Simulation summary

Task: estimate the GGA-PBEsol result for Cu$_3$Al(100) surface in Pmmn (film 8.3 angstroms in thickness).
Answer: E$_{vac}$ − E$_F$ 4.9 eV

Q: What does GGA-PBEsol give for NbSi$_3$C$_4$(11-20) surface in R3m (film 4.7 angstroms in thickness)?
A: The E$_{vac}$ − E$_F$ is 4.7 eV.

Task: estimate the GGA-PBEsol result for the (11-20) surface of WC-type NbN in P-6m2 (4.4 Å film).
Answer: E$_{vac}$ − E$_F$ 3.9 eV
Experiment gives NbN (phase not stated) a work function of 3.92 eV.

Task: estimate the DFT-LDA result for the (110) surface of HfTiN2 in P4/mmm (4.3 Å film).
Answer: E$_{vac}$ − E$_F$ 3.0 eV

Task: estimate the r²SCAN result for Ta$_5$MoC$_6$(100) surface in C2/m (film 9.4 angstroms in thickness).
Answer: E$_{vac}$ − E$_F$ 4.2 eV

Task: estimate the GGA-PBE result for the (11-20) surface of Ti2NO in R-3m (7.5 Å film).
Answer: E$_{vac}$ − E$_F$ 3.0 eV

Q: What does GGA-PBEsol give for a (110)-oriented film of GaBi (about 11 Å thick, with phosphorus in place of the outermost bismuth)?
A: The E$_{vac}$ − E$_F$ is 4.8 eV.

Task: estimate the GGA-PBE result for Nb$_4$CNS$_2$(11-20) surface in P-3m1 (film 8.3 angstroms in thickness).
Answer: E$_{vac}$ − E$_F$ 4.0 eV

Q: What does r2SCAN+D3(BJ) give for a freestanding sheet of MoReS$_4$ in Cc (1L)?
A: The E$_{vac}$ − E$_F$ is 4.5 eV.

Task: estimate the optB88-vdW result for a freestanding sheet of ordered W$_{0.5}$Mo$_{0.5}$Te$_2$ in Pmn2$_1$ (2-layer) (remark: doubtful: the result may have an error that comes from the set-up or the analysis).
Answer: E$_{vac}$ − E$_F$ 4.6 eV

Q: What does GGA-PBEsol give for the (101) surface of Hf2Ga in I4/mcm (10.4 Å film)?
A: The E$_{vac}$ − E$_F$ is 3.8 eV.

Task: estimate the GGA-PBE result for the (0001) surface of V2Mn in P-3m1 (10.4 Å film) (remark: doubtful).
Answer: E$_{vac}$ − E$_F$ 3.7 eV

Q: What does DFT-LDA give for Ca$_4$PSbO(100) surface in I4mm (film 11.3 angstroms in thickness)?
A: The E$_{vac}$ − E$_F$ is 2.6 eV.

Q: What does GGA-PBE give for the (010) surface of TaNbAsP in Imm2 (6.8 Å film)?
A: The E$_{vac}$ − E$_F$ is 4.7 eV.

Task: estimate the optB86b-vdW result for NiO(110) surface in Fm-3m (film 5.7 angstroms in thickness) (remark: doubtful).
Answer: E$_{vac}$ − E$_F$ 5.2 eV
In the lab, NiO (NaCl type, Fm-3m) shows a work function of 5.55 eV.

Task: estimate the DFT-LDA result for Si$_2$CGe(010) surface in Cm (film 5.1 angstroms in thickness).
Answer: E$_{vac}$ − E$_F$ 5.3 eV

Task: estimate the GGA-PBEsol result for RuCoGa$_2$(110) surface in P4/mmm (film 4.1 angstroms in thickness).
Answer: E$_{vac}$ − E$_F$ 4.8 eV

Q: What does RPBE give for Ag$_2$Al$_3$(001) surface in C2/m (film 5.0 angstroms in thickness)?
A: The E$_{vac}$ − E$_F$ is 4.0 eV.

Q: What does PW91 give for dhcp Al(0001) surface (film 4.7 angstroms in thickness)?
A: The E$_{vac}$ − E$_F$ is 4.2 eV.
Experiment gives Al (Fm-3m) a work function of 4.2 eV (average value).

Q: What does GGA-PBEsol give for MnP-type NiGe(001) surface (film 8.6 angstroms in thickness)?
A: The E$_{vac}$ − E$_F$ is 4.6 eV.

Q: What does GGA-PBE give for a (001) film of FeMoSi2 (about 9 Å thick (on the ordered crystal's own axes))?
A: The E$_{vac}$ − E$_F$ is 3.8 eV.

Q: What does GGA-PBE give for beta-Ta$_2$N(10-10) surface (film 18.2 angstroms in thickness)?
A: The E$_{vac}$ − E$_F$ is 4.1 eV.

Q: What does WC give for the (110) surface of rock-salt LuS in Fm-3m (11.3 Å film)?
A: The E$_{vac}$ − E$_F$ is 2.6 eV.

Task: estimate the revPBE result for the (100) surface of PtNiSi2 in Pmn21 (14.0 Å film).
Answer: E$_{vac}$ − E$_F$ 4.6 eV